First-principles data

Compound	Case	Method	Remark	tin-119 hyperfine tensor eigenvalue with the smallest absolute value [MHz]	Intermediate-magnitude principal component of the tin-119 hyperfine interaction [MHz]	Largest-magnitude ¹¹⁹Sn A-tensor principal component [MHz]
rutile tin(IV) oxide	Cu_Sn defect, charge 0, spin 3/2, about C2v symmetry, nucleus: Sn with 6 O at 2.05 to 2.08 Å, 3.58 Å from the atom with the most spin, mean of 2 alike	HSE06	the ground state is unsure; the isotropic part lacks core polarization	10.6	16.2	16.2